Within DFT-PBEsol, the neutral molybdenum self-interstitial (Mo_i) in Ca6MoO8 (Fm-3m) (30-atom supercell, elemental reference states) is found to have a formation energy of 3.14 eV.